Compound & Symmetry & System & Theory & Remark & Result & experimental value \\
\hline
Al4InP4As & R3m & at the lattice parameters of GaAl4P4As & HSE06 & - & average nearest-neighbor distance ⟨dNN⟩ 2.354 Å; average distance from the In site to its 4 nearest neighbors 2.465 Å & - \\
HfMgN2 & P3m1 & under biaxial strain of -1% in the (11-20) plane & HSE06 & - & calculated bandgap energy 3.48 eV & - \\
AlNa2H5 & P4/mmm & - & PBEsol & - & orientationally averaged effective hole mass (harmonic average) 0.895 m_0; median energy of optical transitions 6.678 eV & - \\
OsRuLaSi2 & I-4m2 & - & AM05 & doubtful: it includes the strain energy of another functional's geometry & formation energy per atom -0.79 eV/atom & - \\
Mg4RbSb3 & P4/mmm & +1% uniaxial deformation along [001] & r2SCAN+D4 & - & CBM effective mass 0.38 m_0 & - \\
Heusler AlCo2Ti & Fm-3m & +2% uniaxial deformation along [001] & r2SCAN & - & cell volume per atom 12.3 Å³ per atom & - \\
GaInAg2SeTe3 & Cm & Cm-type order, 67% pairs of dissimilar atoms & MACE-MPA-0 (machine-learned potential) & - & E_rel (reference: P1 ordering, 67% unlike pairs) 13.57 meV/atom & - \\
CrLaS3 & R-3 & - & PBEsol & - & CBM effective mass 0.62 m_0 & - \\
TiSrBaSe4 & P21/m & - & HSE06 & - & calculated bandgap energy 2.65 eV & - \\
Al5CuFe4 & P4/mmm & - & MACE-MPA-0 (machine-learned potential) & - & VRH shear modulus G 84.07 GPa; Young's modulus (Voigt–Reuss–Hill average) 210.4 GPa; elastic stiffness coefficient c11 197.9 GPa; elastic stiffness coefficient c12 113.2 GPa; elastic stiffness coefficient c13 110.6 GPa; elastic stiffness coefficient c33 205.2 GPa & - \\
NaLi2Ba3SbBi2 & Ima2 & - & PBEsol & - & mass density 5.510 g cm⁻³; average nearest-neighbor distance ⟨dNN⟩ 3.267 Å; unit-cell edge length a 10.02 Å; lattice parameter b 14.48 Å; lattice constant c 8.213 Å & - \\
Hg3NiTi8 & P4/mmm & at the lattice parameters of Ti8NiZn3 & PBEsol & - & mean density of states in a window of roughly ±0.4 eV centred on EF 0.936 states/eV per atom & - \\
PdTcO4 & P21/c & - & r2SCAN & doubtful: a missing or small moment may come from starting with too little spin, or none & formation energy per atom -1.14 eV/atom & - \\
BaGeAs2O8 & C2/m & under biaxial strain of -1.6% in the (001) plane & HSE06 & - & optical absorption threshold at 10 per micron 6.532 eV; reflectance at 589 nm 7.523 %; n at 589 nm 1.756; absorption index k at 589 nm 0.000; n at 193 nm 2.101; absorption index k at 193 nm 0.132 & - \\
CsCl-type uranium arsenide & - & - & LDA & - & elastic stiffness coefficient c12 88.25 GPa; elastic stiffness coefficient c44 27.03 GPa; maximum local spin moment 1.948 μB; VRH Poisson's ratio 0.372; polycrystalline longitudinal sound velocity 3.511 km/s; shear sound speed (polycrystalline) 1.584 km/s & UAs (phase not stated): ordered moment 1.89 μB (for U, 78 K, neutron diffraction) \\
Pd3Sc2Y & P4/mmm & (001) plane strained biaxially by +1.6%, remaining dimensions unchanged & LAK & - & calculated bandgap energy 0.00 eV & - \\